Calculated properties

TPSS predicts that AgAlO2 (P63/mmc) has a theoretical direct band gap of 2.574 eV.